Ni3GeSe4 (space group I-42m), neutral Se-on-Ge antisite, 32-atom cell by HSE12s (remark: doubtful: the cells may be in different spin or electronic states, so their differences needn't come from the stated change) => DOS within ~0.4 eV of EF 0.406 states/eV per atom
CaInB2O6 (space group R-3), Zn incorporated on the In sublattice, 1 in 4 by DFT (PBEsol) => DOS within ~0.4 eV of EF 0.517 states/eV per atom
TiPt2Cu (space group P4/mmm), (110) facet, 4.6 Å film by HSE06 hybrid DFT => WF 4.6 eV
BaIrGe (space group P2_13) by optPBE-vdW => DOS within ~0.4 eV of EF 0.635 states/eV per atom
NiCl2 (space group P6_3mc) by DFT-LDA => CBM effective mass 0.97 m₀
Ti2InN (space group P63/mmc), Be substituting for In, 1 in 8 by DFT (PBEsol) => ΔE_sub 0.9 eV
CsVI3 (space group P6_3/mmc) by HSE12 (remark: not the ground state) => computed VBM–CBM gap 4.2 eV
BaLaCuS3 (space group Pnma), Zn incorporated on the Cu sublattice, 1 in 8 by HSE06 hybrid DFT => ΔE_sub 0.6 eV
In3Ga3As4Sb2 (space group Pmm2) by HSE06 hybrid DFT => computed maximum bandgap in the neighbourhood of the Fermi energy 0.287 eV, computed gap between the highest occupied and lowest unoccupied levels 0.287 eV
L21 TiMn2Al, neutral Mn antisite on the Ti site, 32-atom cell by N12 => DOS within ~0.4 eV of EF 0.916 states/eV per atom, spin polarisation near the Fermi level -59.23 %, net magnetic moment of the simulation cell (spin only) 24.83 μ_B, maximum local spin moment 1.789 μ_B
TiPtNiZn (space group I-4m2), (100) facet, 7.6 Å film by rMS-RPBEl => DOS within ~0.2 eV of EF 0.746 states/eV per atom
HfO (space group P-62m) by SCAN+rVV10 => mean atomic volume 12 Å³/atom
W2MoVTe8 (space group P3m1), neutral vanadium antisite on the W site (site 1 of 2), 36-atom cell by r2SCAN0 (remark: doubtful: the moment doesn't fit the electron count, so bands are partly filled on this k-mesh) => net magnetic moment of the simulation cell (spin only) 3.5 μ_B, maximum local spin moment 1.727 μ_B
LaGaSe2 (space group Pm), Te incorporated on the Se sublattice (next to 1 Ga), 12.5% Te by HSE06 hybrid DFT => length of lattice vector a 4.252 Å, unit cell dimension b 4.309 Å, unit cell dimension c 5.920 Å, mean separation between the doped site and its nearest neighbour (NN) 2.625 Å, volume change per atom 2.857 %
zinc-blende ZnSe (space group F-43m), Ru substituting for Zn, 1 in 16 by r2SCAN meta-GGA (remark: doubtful: a missing or small moment may come from starting with too little spin, or none) => net magnetic moment of the simulation cell (spin only) 2 μ_B, maximum local spin moment 1.434 μ_B
La8Ge3Se5 (space group R-3m), Cl incorporated on the Se sublattice (site 1 of 3), 1 in 10 by HSE06 hybrid DFT => DOS within ~0.4 eV of EF 0.261 states/eV per atom
Pb2HgSnTe4 (space group P2/m) by DFT-LDA (remark: doubtful: it includes the strain energy of another functional's geometry) => enthalpy of formation -0.2 eV per atom
RuIr4 (space group I4/m), (100) facet, 12.1 Å film by HSE06 hybrid DFT (remark: doubtful: it includes the strain energy of another functional's geometry) => surface formation energy 3.8 J m-2
C11b MoGe2, Sc incorporated on the Ge sublattice, 1 in 18 by rev-vdW-DF2 => DOS within ~0.4 eV of EF 0.313 states/eV per atom
Nb7ReRh8 (space group Fmmm), close pair by r2SCAN+SOC => DOS within ~0.4 eV of EF 0.745 states/eV per atom
TiW (space group Pmmn) by HSE12 => DOS within ~0.4 eV of EF 0.724 states/eV per atom
Cu2ZrS3, Se substituting for S (next to 2 Cu and 2 Zr) in a sheet, 1 in 18 by HSE12 => computed maximum bandgap in the neighbourhood of the Fermi energy 1.883 eV, computed gap between the highest occupied and lowest unoccupied levels 1.883 eV
SrCaSiGeN2 (space group Pm) by DFT (PBEsol) => mean atomic volume 16 Å³/atom
FeVO4-IV, neutral O self-interstitial, 24-atom cell by PBE0 (remark: not the ground state) => computed maximum bandgap in the neighbourhood of the Fermi energy 3.200 eV, computed gap between the highest occupied and lowest unoccupied levels 3.200 eV, net magnetic moment of the simulation cell (spin only) 20 μ_B, maximum local spin moment 4.083 μ_B; vs experiment: undoped FeVO4 (P-1): optical gap = 2.1 eV
Mg3Y2Co2 (space group P2/m) by DFT (PBEsol) => mean atomic volume 21 Å³/atom
Pd6Zn2B, (111) film, about 9 Å thick (on the ordered crystal's own axes), with Rh for the outermost Pd by DFT (PBEsol) => mean nearest-neighbour (NN) spacing 2.177 Å, out-of-plane distance between the outermost atoms 6.754 Å, shortest interatomic distance between a substituted site and the remainder of the film 1.996 Å
In3As2Sb (space group Cmc2_1), Pb incorporated on the In sublattice (site 3 of 3), 16.7% Pb by HSE06 hybrid DFT => computed gap between the highest occupied and lowest unoccupied levels 0.000 eV
cubic CaSiO3 perovskite (space group Pm-3m), Mo incorporated on the Si sublattice, 1 in 8 by SCAN+rVV10 (remark: doubtful: differences from other cells or methods may come from unequal k-meshes, smearings or other settings) => maximum local spin moment 1.593 μ_B
PtNi4Cu4 (space group I4/mmm), (100) facet, 3.8 Å film by DFT (PBEsol) => surface formation energy 2.3 J m-2
Bi3InSe6 (space group P2_1/m), Br incorporated on the Se sublattice (site 2 of 6), 1 in 24 by r2SCAN meta-GGA => length of lattice vector a 12.48 Å, unit cell dimension b 4.215 Å, unit cell dimension c 12.67 Å, average bond length at the dopant site (4 nearest neighbors) 3.165 Å, volume change per atom 0.584 %
Ti4AuIn3 (space group P4/mmm), (110) facet, 6.2 Å film by DFT-LDA (remark: doubtful: it includes the strain energy of another functional's geometry) => surface formation energy 1.7 J m-2
Pu2O3 (space group P-3m1), neutral H interstitial, 30-atom cell by PBEsol+U => net magnetic moment of the simulation cell (spin only) 59 μ_B, maximum local spin moment 4.218 μ_B